Computed values

Within LDA, Pd5PtV2 (I4/mmm, No. 139) (remark: not the ground state; doubtful: it includes the strain energy of another functional's geometry) is found to have an E_f of -0.3 eV/atom.
Cd6MgSe6Te (R3m, No. 160) was studied in r2SCAN, where its E_f equals -0.8 eV/atom.
CdTl4Sb4Te (R3m) was studied in vdW-DF2, where its E_f equals 0.1 eV/atom.
Within HSE06, Al5P2As3 (I-4m2) is found to have an E_f of -0.7 eV/atom.
LiSe8 (P-1) was studied in LDA, where its E_f equals -0.1 eV/atom.
Within r2SCAN, Cu2Ga2O3S (Cm, No. 8) is found to have an E_f of -1.1 eV/atom.
Within HSE06, ordered Ni2Sn0.5Si0.5O4 (F-43m, No. 216) is found to have an E_f of -1.8 eV/atom.
KRhS2 (R-3m, No. 166) was studied in LDA (remark: doubtful: it includes the strain energy of another functional's geometry), where its E_f equals -0.6 eV/atom.
ordered Cd0.8Zn0.2Se0.4Te0.6 (Imm2, No. 44) was studied in LDA, where its E_f equals -0.4 eV/atom.
Cu3Mg2Sb (R-3m, No. 166) was studied in r2SCAN, where its E_f equals -0.1 eV/atom.
Within TM, CuNY3 (Pm-3m, No. 221) is found to have an E_f of -0.6 eV/atom.
Within mBEEF, ordered Cd0.75Mg0.25O (Pmmm, No. 47) is found to have an E_f of -1.6 eV/atom.
HfTaW3 (I4mm, No. 107) was studied in rev-vdW-DF2 (remark: doubtful: it includes the strain energy of another functional's geometry), where its E_f equals 0.0 eV/atom.
Within r2SCAN, PtRhY (Imma, No. 74) is found to have an E_f of -1.0 eV/atom.
Ca2CuSnN (P4/mmm) was studied in HSE06 (remark: doubtful: it includes the strain energy of another functional's geometry), where its E_f equals -0.4 eV/atom.
Ga2IrRu (Fm-3m, No. 225) was studied in LDA, where its E_f equals -0.4 eV/atom.
AuNi3Sr2Zn4 (Amm2, No. 38) was studied in MACE-MPA-0 (machine-learned potential), where its E_f equals -0.3 eV/atom.
ordered MgMnSe0.5Te1.5 (P-4m2, No. 115) was studied in PET-OMat-S (machine-learned potential) (remark: not the ground state), where its E_f equals -0.6 eV/atom.
Within r2SCAN, Mg3Ni4Pd2Sb3 (Imm2, No. 44) is found to have an E_f of -0.3 eV/atom.
ordered TaZr0.25Ti0.75Si (C2/m, No. 12) was studied in PBEsol (remark: doubtful: it relaxed to a cell whose proportions differ from the given one's by over 8%), where its E_f equals -0.6 eV/atom.
AsBaMn (P4/nmm, No. 129) was studied in LDA (remark: doubtful: it includes the strain energy of another functional's geometry), where its E_f equals -0.6 eV/atom.
Heusler MgNi2Sb was studied in r2SCAN, where its E_f equals -0.2 eV/atom.
BiO6SbSr2 (C2/m, No. 12) was studied in MACE-MPA-0 (machine-learned potential), where its E_f equals -2.2 eV/atom.
AuK4RbSb2 (R-3m, No. 166) was studied in PBEsol, where its E_f equals -0.5 eV/atom.
Within revTPSS, Ga2LaMn2 (I4/mmm, No. 139) (remark: not the ground state; doubtful: it includes the strain energy of another functional's geometry) is found to have an E_f of -0.2 eV/atom.
Within SG4, Ag2AuMg3Pd6 (C2/m, No. 12) is found to have an E_f of -0.5 eV/atom.
Within rev-vdW-DF2, ordered Ba0.5Sr0.5IrGe3 (Amm2, No. 38) (remark: doubtful: it includes the strain energy of another functional's geometry) is found to have an E_f of -0.6 eV/atom.
Within rVV10, As2Hg3I2 (P-1, No. 2) (remark: doubtful: it relaxed to a cell whose proportions differ from the given one's by over 8%) is found to have an E_f of -0.2 eV/atom.
HfZrLi2 (P4mm) was studied in rev-vdW-DF2, where its E_f equals 0.1 eV/atom.
AuBaInZn (R3m, No. 160) was studied in RPA@r²SCAN, where its E_f equals -0.4 eV/atom.
CsBiS2 (R3m) was studied in SCAN, where its E_f equals -0.8 eV/atom.
B4BiP2Sb (P-4m2, No. 115) was studied in PET-OMat-S (machine-learned potential), where its E_f equals 0.3 eV/atom.